DFT results

compound & space group & functional & remark & bulk modulus [GPa] \\
\hline
Ce$_{3}$GaN & Pm$\bar{3}$m & MACE-MPA-0 (machine-learned potential) & - & 70 \\
Na2Ag2SeTe & P-6m2 & PET-OMAD-S (machine-learned potential) & - & 34 \\
Mg$_{2}$CdZnSe$_{4}$ & Cm & DFT (PBEsol) & - & 52 \\
MnHfF$_{6}$ & P$\bar{1}$ & PET-OMat-S (machine-learned potential) & - & 61 \\
Cs$_{2}$SiCl$_{6}$ & Fm$\bar{3}$m & PET-MAD-S 1.6 (machine-learned potential) & - & 12 \\
KLiZnTe$_{2}$ & I$\bar{4}$m2 & DFT (PBEsol) & - & 23 \\
PtTeO$_{4}$ & I$\bar{4}$ & PET-MAD-S 1.6 (machine-learned potential) & - & 34 \\
TiPd$_{2}$In & Fm$\bar{3}$m & PET-OMat-S (machine-learned potential) & - & 138 \\
YAgAs & P-6m2 & DFT (PBEsol) & - & 92 \\
CsKSb$_{2}$O$_{4}$ & C2 & SevenNet-l3i5+D3(BJ) (machine-learned potential) & doubtful: it relaxed to a cell whose proportions differ from the given one's by over 8% & 21 \\
Ir$_{2}$PdGa$_{3}$ & P4/mmm & HSE06 hybrid DFT & - & 206 \\
WNbMoAl & P4mm & MACE-MPA-0 (machine-learned potential) & - & 204 \\
AlInSi$_{2}$O$_{7}$ & C2 & DFT (PBEsol) & - & 174 \\
ScTaAg$_{8}$ & P4/m & MACE-MPA-0 (machine-learned potential) & - & 101 \\
MgPb$_{2}$S$_{2}$Se & Immm & PET-OMat-S (machine-learned potential) & - & 53 \\
ScIrRhSi2 & I-4m2 & HSE06 hybrid DFT & - & 193 \\
LaGdGa$_{2}$Al$_{6}$ & Amm2 & HSE06 hybrid DFT & - & 77 \\
Cr$_{8}$Al$_{3}$B & P422 & DFT (PBEsol) & - & 195 \\
Zr4CuGaC2 & P-6m2 & DFT (PBEsol) & - & 140 \\
TiV3 & P4/mmm & DFT (PBEsol) & - & 170 \\
Zr$_{2}$RhGe & P2$_{1}$/m & DFT (PBEsol) & - & 149 \\
NiRhAl$_{2}$ & P4/mmm & BEEF-vdW & - & 170 \\
K$_{2}$MgZnF$_{6}$ & Fm$\bar{3}$m & PET-MAD-S 1.6 (machine-learned potential) & - & 82 \\
CaCu$_{4}$In & F$\bar{4}$3m & PET-OMAD-S (machine-learned potential) & - & 92 \\